DFT results

When HBr adsorbed on Si-terminated tetragonal WSi2(112) is calculated with rev-vdW-DF2 (remark: this method missed its lab check on binding energies), the ΔG of adsorption at 200 °C and a pressure of 10 Pa, harmonic adsorbate model is 0.71 eV, the ΔG of adsorption at 300 °C and a pressure of 10 Pa, harmonic adsorbate model is 0.91 eV and the ΔG of adsorption at 400 °C and a pressure of 10 Pa, harmonic adsorbate model is 1.11 eV.
When Na adatom on free-standing 1H-MoSe2 monolayer with a Mo monovacancy is calculated with RPBE on r2SCAN+rVV10 geometries (remark: not checked against measurements; leaving the opening costs more), the energy barrier for passing through the monolayer from the landing site is 0.98 eV and the energy barrier for passing through the monolayer from its lowest-energy site is 0.96 eV.
When the CHC* → CH* + C* step on silicon-terminated C54-TiSi2(111) is calculated with r2SCAN+rVV10//rev-vdW-DF2 (remark: not checked against measurements; the surface itself rearranges), the energy change of the surface reaction, each species adsorbed on its own is -0.34 eV.
When the reaction O-H* + Hf(NMe2)4 → O-Hf(NMe2)3* + HNMe2 (Hf(NMe2)4 = tetrakis(dimethylamido)hafnium) at a full inhibitor layer of acetic acid (bound by AcOH + OH* → C2H3O2* + H2O; 5.7 per nm²), less one molecule per cell, on native cobalt oxide, modelled as wurtzite CoO(0001) with 5.7 bridging OH/nm² (1.40 nm² supercell, gas pressure 10 Pa) is calculated with transition-state theory on optB88-vdW//r2SCAN+rVV10 (remark: not checked against measurements; this method nearly closes the oxide's gap; with estimated vibrations), the Arrhenius activation energy of the reaction from the adsorbed state at 250 °C is 1.29 eV, the common logarithm of the forward reaction rate coefficient (per second, from the adsorbed state) at 250 °C is -4.4, the log10(k_rev/s⁻¹) at 250 °C is 4.7 and the log10 of the reactive uptake coefficient at 250 °C is -14.4.
We ran LAK ΔSCF on r2SCAN geometries on a Zn atom (neighbours O at 1.88, 1.95, 1.99 and 2.00 Å; nearest metal Zn at 2.70 Å; 3.9 Å from the defect) at interstitial H (charge +1; as a hydroxyl; nearest metals Zn at 2.5 Å, In at 2.6 Å, Ga at 2.7 Å, In at 2.8 Å and Zn at 2.9 Å) in non-crystalline In–Ga–Zn oxide with [In]:[Ga]:[Zn] = 1:1:4 (remark: not checked against measurements; a learned potential made the glass; without the cell's charged background, about 0.2 eV higher per unit of positive charge) and found that its Zn 2p chemical shift in binding energy, referenced to the average of all Zn sites in the defect-free film is -0.57 eV.
When a Si vacancy near the interface of SiO2 on Si(001) under 1.5% biaxial tension (7.6 Å into the Si from interface 1, Si coordination 4) is calculated with HSE06 (remark: one site in one model; the defect moves or rebonds away from this site; this method missed its lab check), the effective correlation energy U (negative for negative-U behavior), charge state -1 is 0.39 eV.
When Rh on Si's site in β-Si3N4 in P63/m (net spin 1 μB at charge 0 and 2 μB at charge -1) is calculated with DD-r2SCAN (remark: from an extrapolated curve; such barriers missed their lab check, and real ones can be far lower), the ΔE_b for hole capture, q = -1 (classical, from potential energy curves along the configuration coordinate) is 1.37 eV.
When a C atom (in C3H9Si; bonded to 3 H and Si; one of 3 alike) of the adsorbed product of the step SiMe3(NMe2) → SiMe3* + NMe2* on pristine p(2×2)-reconstructed Ge(100) with buckled dimers (at a coverage of 0.78/nm²) is calculated with HSE06 ΔSCF on r2SCAN+rVV10 geometries (remark: not checked against measurements; the product may have lower forms), the XPS chemical shift of C 1s with respect to C bonded to 3 H and one Si in gaseous (dimethylamino)trimethylsilane is -0.95 eV.